Simulation summary

[SG4] La2Cs2SeSTe2 in No. 6: enthalpy of mixing ΔH_mix from the R3m end members LaCsSeTe and LaCsSTe = 1.410 meV atom⁻¹